AgBi3Se6 (P-1) by PBEsol => E_form -0.2 eV atom⁻¹
Hf5ZrGa2N2 (Amm2) by rev-vdW-DF2 (remark: doubtful: it includes the strain energy of another functional's geometry) => E_form -1.1 eV atom⁻¹
TaVIr10 (C2/m) by LDA (remark: doubtful: it includes the strain energy of another functional's geometry) => E_form -0.4 eV atom⁻¹
KAgPo (P4/nmm) by r²SCAN => E_form -0.6 eV atom⁻¹
Cr2Ru (Fd-3m) by HSE06 => E_form 0.8 eV atom⁻¹
Cu2ZnPbTe4 (I-42m) by LDA (remark: doubtful: it includes the strain energy of another functional's geometry) => E_form -0.1 eV atom⁻¹
Ru4PdSi5 (P4/mmm) by r²SCAN => E_form -0.5 eV atom⁻¹
Sr6SnO8 (Fm-3m) by r²SCAN => E_form -2.8 eV atom⁻¹
Zn5In2S8 (I-4m2) by PBEsol => E_form -0.7 eV atom⁻¹
RbTl2NbSe4 (I-42m) by TM => E_form -0.8 eV atom⁻¹
La2O3 (Pbcn) by SevenNet-l3i5 (machine-learned potential) => E_form -3.4 eV atom⁻¹; vs measured: La2O3 (hexagonal, P-3m1): formation enthalpy = -428.6 kcal/mol (298 K)
Cu2Ag2Al (I4/mmm) by PET-MAD-S 1.6 (machine-learned potential) => E_form -0.1 eV atom⁻¹
Au4PdIn (C2/m) by r²SCAN => E_form -0.2 eV atom⁻¹
Ti3NbPdPt (I4/mmm) by GAM => E_form -0.4 eV atom⁻¹
TiNbCr4 (F-43m) by revTPSS => E_form -0.1 eV atom⁻¹
KLiMg2Bi2 (P4mm) by AM05 => E_form -0.4 eV atom⁻¹